At the r2SCAN with HSE06's shift level, melt-quenched amorphous Te0.51Se0.32Sb0.17 shows a calculated Tauc optical gap of 0.845 eV and a n(1550 nm) of 4.017.